DFT results

r²SCAN run on HfCl4 (hafnium(IV) chloride) (No. 13) (remark: doubtful) finished: CBM effective mass = 3.18 m0